Simulation summary

hexagonal Li₂Pt [P6₃/mmc, #194] / optB88-vdW / density of states within about 0.2 eV of the Fermi energy: 0.140 states/eV per atom
Sc2Al [P63/mmc] / LDA (VWN) / density of states within about 0.2 eV of the Fermi energy: 1.373 states/eV per atom
1T-PtSe₂, -2% biaxial strain parallel to (0001) / MS2 / density of states within about 0.2 eV of the Fermi energy: 0.180 states/eV per atom / Fermi velocity averaged over the Fermi surface: 4.290 10⁵ m/s
B2 IrAl [Pm3̄m, #221], at 7.5 GPa / DFT-PBE / density of states within about 0.2 eV of the Fermi energy: 0.261 states/eV per atom / Fermi velocity averaged over the Fermi surface: 4.617 10⁵ m/s
WVTe₄, atomically thin sheet / DFT-PBEsol / density of states within about 0.2 eV of the Fermi energy: 0.599 states/eV per atom / spin polarization near EF: -18.17 % / mean in-plane stiffness (2D Young's modulus): 61.08 N/m / highest spin magnetic moment among all atomic sites: 0.376 μB
hexagonal La₂VMoN₄ [P6̄m2, #187], lattice fixed to that of La₂TiMoN₄ / DFT-PBEsol / density of states within about 0.2 eV of the Fermi energy: 0.417 states/eV per atom
tetragonal Bi₂TiAlO₆ [I4/m, #87], at 12 GPa / DFT-PBEsol / density of states within about 0.2 eV of the Fermi energy: 0.320 states/eV per atom
HfZrWN3 [P3m1] / DFT-PBEsol / density of states within about 0.2 eV of the Fermi energy: 0.415 states/eV per atom
ZnCo2Ge [Fm-3m] / DFT-PBEsol / density of states within about 0.2 eV of the Fermi energy: 0.660 states/eV per atom / Fermi velocity averaged over the Fermi surface: 2.606 10⁵ m/s / polarization-averaged intraband plasma energy: 4.281 eV / ⟨ρλ⟩ (orientational average): 12.57 10⁻¹⁶ Ω m²
monoclinic GeSi₃C₃Sn [Cm, #8], -0.5% biaxial strain parallel to (100) / DFT-r2SCAN / density of states within about 0.2 eV of the Fermi energy: 0.080 states/eV per atom / strain energy Es: 0.874 meV/atom / mean in-plane stress σ∥ (positive = tensile): -1.911 GPa
tetragonal SiGe [I4̄m2, #119] / DFT-PBE / density of states within about 0.2 eV of the Fermi energy: 0.375 states/eV per atom / Fermi velocity averaged over the Fermi surface: 13.12 10⁵ m/s
Ti2Si3C3Sn2 [P3m1], on the lattice of Pb2Si3C3Sn2 / rev-vdW-DF2 / density of states within about 0.2 eV of the Fermi energy: 0.813 states/eV per atom / spin polarization near EF: 14.32 % / highest spin magnetic moment among all atomic sites: 0.981 μB
ZrVN2 [R-3m] / DFT (LDA) / density of states within about 0.2 eV of the Fermi energy: 0.472 states/eV per atom / Fermi velocity averaged over the Fermi surface: 4.590 10⁵ m/s
tetragonal LuAu₂ [I4/mmm, #139] / DFT (LDA) / density of states within about 0.2 eV of the Fermi energy: 0.308 states/eV per atom / Fermi velocity averaged over the Fermi surface: 7.392 10⁵ m/s
ScMn5Sn2C2 [I4/mmm] / DFT (LDA) / density of states within about 0.2 eV of the Fermi energy: 1.301 states/eV per atom / spin polarization near EF: -11.35 % / highest spin magnetic moment among all atomic sites: 2.598 μB
orthorhombic Hg₃Sb [Pmmm, #47] / DFT-r2SCAN / density of states within about 0.2 eV of the Fermi energy: 0.406 states/eV per atom / Fermi velocity averaged over the Fermi surface: 8.924 10⁵ m/s
monoclinic NiCd₂Al [Pm, #6] / DFT-PBEsol / density of states within about 0.2 eV of the Fermi energy: 0.418 states/eV per atom
rutile TeO₂ / DFT-PBE / density of states within about 0.2 eV of the Fermi energy: 0.044 states/eV per atom / ΔE relative to P41212: 123.7 meV/atom
TaTiRe2 [P2/m], -1% biaxial strain in the (001) plane / DFT-r2SCAN / density of states within about 0.2 eV of the Fermi energy: 0.463 states/eV per atom
MnP-type NiSi, uniaxial strain ∥ [010]: +1% / MS2 / density of states within about 0.2 eV of the Fermi energy: 0.242 states/eV per atom
Zr2Rh4AlSb [R-3m] / DFT-PBEsol / density of states within about 0.2 eV of the Fermi energy: 0.417 states/eV per atom
trigonal HfZrNbN₃ [P3m1, #156] / DFT-r2SCAN / density of states within about 0.2 eV of the Fermi energy: 0.346 states/eV per atom
orthorhombic Si₄CGe₃ [Amm2, #38], uniaxial strain ∥ [010]: +0.8% / rVV10 (remark: doubtful) / density of states within about 0.2 eV of the Fermi energy: 0.124 states/eV per atom
HgPSe2 [R-3m], at 1 GPa / DFT-r2SCAN / density of states within about 0.2 eV of the Fermi energy: 0.455 states/eV per atom / Fermi velocity averaged over the Fermi surface: 7.178 10⁵ m/s